When intermetallic Au<sub>8</sub>Zn<sub>2</sub>Al in C2/m, monoclinic ((100) plane strained biaxially by -2%) is calculated with DFT (r2SCAN), the longest distance from Al to its first shell of neighbours is 3.288 Å and the strain normal to the (100) plane is 3.614 %. We ran DFT (PBEsol) on intermetallic CrNi<sub>2</sub> in Pnma, orthorhombic and found that its bulk modulus is 258 GPa. When Sr2CoO2Cl2 in I4/mmm is calculated with hybrid DFT (HSE06) (remark: doubtful: it includes the strain energy of another functional's geometry), the energy of formation is -2.41 eV per atom. We ran DFT (PBEsol) on AuAlGeSe4 in I-4 and found that its hole mass (harmonic mean over directions) is 0.220 m_e, its shear modulus (Hill average) is 20.81 GPa, its Young's modulus (Hill average) is 53.19 GPa, its elastic constant C11 is 56.32 GPa and its elastic constant C12 is 29.13 GPa.